{"formula": "NH3* → NH2* + H* on Mo(110) precovered with 1.1 C6H6/nm²", "case": "1.75 nm² cell", "xc": "harmonic transition-state theory on rev-vdW-DF2", "remark": "this method missed its lab check on clean surfaces' barriers; any barrier to entering the layer is left out", "log10 of the reaction probability per collision from the gas (300 °C, if the layer doesn't block it)": -0.3}
{"formula": "the reaction O2* → 2 O* on Ru(0001) precovered with 1.3 dmbd per nm²", "case": "1.59 nm² cell, dmbd: 2,3-dimethylbutadiene", "xc": "harmonic transition-state theory on RPBE//rev-vdW-DF2", "remark": "any barrier to entering the layer is left out", "log10 of the reaction probability per collision from the gas (300 °C, if the layer doesn't block it)": 0.0}
{"formula": "reaction Rh(cod)(Cp)* → Rh(cyclo[CH2CH2CHCHCH2CHCHCH])(Cp)* + H* on Rh(111) precovered with 3.8 NH per nm²", "case": "1.57 nm² cell, cod: 1,5-cyclooctadiene", "xc": "harmonic transition-state theory on r²SCAN+rVV10//rev-vdW-DF2", "remark": "the same calculation in rev-vdW-DF2 missed its lab check on clean surfaces' barriers; any barrier to entering the layer is left out; the slab's lower magnetic state isn't used; may be too fast, as any rise to the separated fragments isn't counted", "log10 of the reaction probability per collision from the gas (300 °C, if the layer doesn't block it)": 0.0}